DFT results

a-SiO2 with an OH site density of 4.1 sites/nm², reaction O-H* + Si2Cl6 → O-SiCl3* + SiHCl3, 1.45 nm² supercell
functional: r2SCAN+rVV10
remark: this method missed its lab check on barriers; a lower path may exist; one patch of a glass that a learned potential made; the slab has a lower form
barrier height measured from the adsorbed state: 1.71 eV
TS energy relative to separated reactants: 0.93 eV

Si(100)-2×1 slab with the dangling bond of every dimer atom saturated by one H, reaction Si-H* + AlMe2Cl → Si-AlMeCl* + CH4 (ligand exchange on a hydrogen-ended surface), 1.18 nm² supercell
functional: HSE06-D3(BJ)//r2SCAN+rVV10
remark: not checked against measurements
intrinsic activation energy (adsorbed state to transition state): 1.15 eV
E_TS relative to the separated reactants: 0.43 eV
backward activation energy from the adsorbed product complex: 1.46 eV
overall kinetic barrier (largest E_later − E_earlier over all pairs of states, counting desorption): 1.15 eV

OH/NH-covered β-Si3N4(0001), with 6.0 OH nm⁻² and 6.0 NH nm⁻², reaction N-H* + Hf(NO3)4 → N-Hf(NO3)3* + HNO3, 1.50 nm² supercell
functional: rev-vdW-DF2//r2SCAN+rVV10
remark: r2SCAN+rVV10 missed its lab check on barriers; includes a surface proton's move; other bonds change too; the slab has a lower form
barrier height measured from the adsorbed state: 2.08 eV

a-HfO2 with an OH site density of 6.7 sites/nm², reaction O-H* + Si(nPr)(OMe)3 → O-Si(nPr)(OMe)2* + MeOH (Si(nPr)(OMe)3 = trimethoxy(propyl)silane), 1.19 nm² supercell
functional: optB88-vdW//r2SCAN+rVV10
remark: r2SCAN+rVV10 missed its lab check on barriers; one patch of a glass that a learned potential made
barrier height measured from the adsorbed state: 0.81 eV
TS energy relative to separated reactants: -0.77 eV

a-Al2O3 with an OH site density of 7.2 sites/nm², reaction C2H5S* → C2H4 + S* + H* at a full inhibitor layer of ethanethiol (bound by EtSH + OH* → C2H5S* + H2O; 4.5 per nm²), 1.11 nm² supercell
functional: r2SCAN+rVV10
remark: this method missed its lab check on layers' densities and losses; one patch of a glass that a learned potential made; the slab has a lower form
activation energy: 2.29 eV
reaction energy to the adsorbed products: 1.87 eV
ΔE_rxn to the separated products: 2.05 eV
energy cost of desorbing the volatile by-product: 0.18 eV

otherwise H-terminated Si(001)-(2×1), reaction SiH2Cl2(g) → SiHCl2* + H* (dissociative adsorption; SiHCl2 goes to the Ge atom and H to the Si atom) at the two atoms of one dimer (bare Si and bare Ge), 2.36 nm² surface cell
functional: RPBE//r2SCAN+rVV10
remark: r2SCAN+rVV10 missed its lab check on barriers
ΔE‡ (from the adsorbed state): 0.32 eV
transition state energy with respect to the isolated reactants: 0.47 eV
reverse barrier: 1.84 eV
max(E_j − E_i) over all states i and later states j of the reaction path: 0.47 eV

W(110) with 3.5 F/nm² on the terrace, etch step *WF + *F → WF2(g) (the W is an adatom, and takes F from the terrace), 1.13 nm² surface cell
functional: r2SCAN+rVV10
remark: not checked against measurements
activation barrier: 0.71 eV
backward barrier from the adsorbed product state: 0.90 eV

SH/H-terminated Ge(100)-(2×1), one of each per dimer, with all SH groups on the same side of the dimer row, reaction S-H* + Hf(NMe2)4 → S-Hf(NMe2)3* + HNMe2 (first ligand exchange), 1.28 nm² surface cell
functional: RPBE//r2SCAN+rVV10
remark: r2SCAN+rVV10 missed its lab check on barriers; a barrierless path may exist; the reference surface relaxed to a lower form
ΔE‡ (from the adsorbed state): 0.08 eV
transition state energy with respect to the isolated reactants: 0.67 eV
backward barrier from the adsorbed products: 0.48 eV
overall kinetic barrier for reaction and desorption (largest cumulative climb between any state and a later one): 0.67 eV

AlN(10-10) surface terminated by one NH2 per top-layer Al and one H per top-layer N, reaction N-H* + TiCl4 → N-TiCl3* + HCl (first ligand exchange), 0.93 nm² surface cell
functional: rev-vdW-DF2//r2SCAN+rVV10
remark: r2SCAN+rVV10 missed its lab check on barriers; other bonds change too
ΔE‡ (from the adsorbed state): 0.52 eV
transition state energy with respect to the isolated reactants: -0.82 eV
backward barrier from the adsorbed products: 1.11 eV
overall kinetic barrier for reaction and desorption (largest cumulative climb between any state and a later one): 1.49 eV

pristine Cu(111), reaction Hf(NEtMe)4 → C12H31HfN4* + H* (by C-H scission; Hf(NEtMe)4 = tetrakis(ethylmethylamido)hafnium), 1.48 nm² supercell
functional: rev-vdW-DF2//r2SCAN+rVV10
remark: r2SCAN+rVV10 missed its lab check on barriers
barrier height measured from the adsorbed state: 0.56 eV
TS energy relative to separated reactants: -0.76 eV

bare TiN(100), reaction RuO4 → RuO4* (between the inhibitors) at a full inhibitor layer of benzotriazole (bound by benzotriazole → C6H4N3* + ½ H2; 5.0 per nm²), 1.78 nm² cell
functional: r2SCAN+rVV10
remark: not checked against measurements; the adsorbed precursor is ionized, so this holds only at about one per cell; the top may be a constrained point on the way into the layer
barrier height measured from the adsorbed state: 2.80 eV